Task: estimate the r2SCAN+rVV10 result for TiGeSe6 (C2/m).
Answer: nearest neighbours (Se–Se) 2.38 Å, nearest neighbours (Ge–Se) 2.48 Å and nearest neighbours (Ti–Se) 2.59 Å